formula  space group  method  result
ordered Hf0.2Ti0.8Fe  P4/mmm, tetragonal  r²SCAN  average Bader volume of Hf 12.9 Å^3; average Bader volume of Ti 9.5 Å^3; average Bader volume of Fe 16.2 Å^3
In5S8  F-43m  HSE06  calculated band gap in one spin channel 1.80 eV
Au2PuBr6  C2/c, monoclinic  r2SCAN+rVV10  net spin moment 0.00 μB per atom
La4Rh4O11  Pm, monoclinic  r²SCAN  energy offset between the first and second valence bands 0.25 eV
SbBO3  Cc, monoclinic  r2SCAN+rVV10  cell volume per atom 13.7 Å^3/atom
Rh3InC  Pm-3m, cubic  r²SCAN  Rh–C nearest-neighbor distance 2.04 Å; Rh–In nearest-neighbor distance 2.89 Å
MnGa2Se2S2  P1, triclinic  r²SCAN  E above hull 5 meV per atom; E_coh 3.69 eV atom⁻¹; crystallographic density D_x 4.20 g cm⁻³
BaYTe2F  P4/mmm  r2SCAN+rVV10  number of 5p electrons per barium atom in filled states 6.0; occupied Ba 5p band center relative to the valence band maximum -13.58 eV; number of 4d electrons per yttrium atom in filled states 1.6; occupied Y 4d band center relative to the valence band maximum -3.75 eV; number of 5s electrons per tellurium atom in filled states 1.8; occupied Te 5s band center relative to the valence band maximum -10.27 eV
cryolite-type Na3AlH6  -  r2SCAN + spin-orbit coupling  spin-orbit-induced spin splitting in the valence band 0.00 meV; spin-splitting parameter α of the valence band 0.00 eV Å; spin splitting of the conduction band 0.00 meV; k-linear conduction-band spin-splitting coefficient 0.00 eV Å
MgRu2Al2  P4/mbm, tetragonal  r²SCAN  mean atoms-in-molecules (AIM) charge on Mg 1.59 e; mean atoms-in-molecules (AIM) charge on Ru -2.47 e; mean atoms-in-molecules (AIM) charge on Al 1.67 e
BaIn4Ga2  Cmmm, orthorhombic  r²SCAN  reflectivity at 450 nm 73 %; reflectivity at 550 nm 72 %; reflectivity at 633 nm 73 %; reflectivity at 650 nm 73 %
SrAu2SiS4  I222, orthorhombic  r2SCAN+rVV10  dE_g/dP -181 meV/GPa; calculated derivative of the band gap with respect to ln V 6.18 eV; calculated volume deformation potential of the minimum direct band gap 6.17 eV; modulus of hydrostatic compression 34.2 GPa